Within r2SCAN+U, K2InUBr6 (C2/m) is found to have a computed bandgap of 2.25 eV.
Within r2SCAN+U, Li6NiO4 (lithium nickel oxide) (Pmmn, no. 59) is found to have an average volume per atom of 8.8 Å3/atom.
LaCoSi3 (lanthanum cobalt silicide) (I4mm, no. 107) was studied in r2SCAN, where its number of electrons in occupied 3p states per Si atom equals 2.7 and its silicon 3p band centre (filled states only, Fermi level at zero) equals -3.82 eV.
Within r2SCAN+rVV10, Np(BH4)4 (P42/nmc) is found to have a principal EFG component V_zz at the B site of -1.58 ×10²¹ V/m², an asymmetry parameter of the electric field gradient at B of 0.06, a B quadrupolar coupling constant C_Q (absolute value) of 1.55 MHz and a highest ν_NQR(B) of 0.775 MHz.
Li4Mn3HfS8 (lithium manganese hafnium sulfide) (R-3m, no. 166) was studied in r2SCAN, where its saturation magnetic polarisation J_s equals 0.16 T and its spin polarisation at the Fermi level equals 26 %.
the Zr-Ni-Pt compound Zr2NiPt9 (P4/mmm, no. 123) was studied in r2SCAN, where its electronic density of states at the Fermi level N(E_F) equals 0.64 per eV per atom.
Within r2SCAN, WN2 (tungsten nitride) (Fd-3m, no. 227) is found to have a linear pressure coefficient of E_g of 19.4 meV/GPa, a computed derivative of the band gap with respect to ln V of -2.55 eV, a computed volume deformation potential of the minimum direct band gap of -2.56 eV and a bulk modulus under hydrostatic loading of 131 GPa.
Within r2SCAN+rVV10 shifted to the HSE06 gap, InRhBr6 (indium rhodium bromide) (C2, no. 5) is found to have a n (λ = 589 nm, E nearly ⊥ ab) of 2.25, a refractive index at 589 nm in a direction 9° from the a axis of 2.34 and a refractive index n along [010] at λ = 589 nm of 2.34.